Computed values

N interstitial defect near the interface between SiO₂ and the underlying Si₃N₄, 1.7 Å into the amorphous SiO2 from interface 1, bonded to 3 Si at charge +1, bonded to 2 Si at charge -3 by HSE06 (remark: one site in one model; a metastable level; includes a wider rearrangement of the stack; the defect moves or rebonds away from this site; not converged with the cell's size; its depth differs with its charge; this method missed its lab check) => Franck–Condon (vertical) transition level from charge -2 to -3, above E_v of a-Si₃N₄ 3.09 eV, energy gained by relaxing the defect in charge state -3 from the geometry of charge state -2 1.32 eV, mass-weighted atomic displacement on charge capture or emission, ΔQ (-2/-3) 3.1 amu^½ Å